DD-RSH-CAM gives Sn on Sb's site in AlSb (space group F-43m) (remark: this charge state isn't settled) a r$_{min}$(Sn–Al), charge state q = +1 of 2.62 angstrom and a displacement of Sn from the lattice site in charge state +1 of 0.08 angstrom.